DFT results

PBEsol run on Rh2Ga5 (space group C2/c), (001) surface, slab thickness = 10.7 Å finished: density of states within about 0.2 eV of the Fermi energy = 0.300 states/eV per atom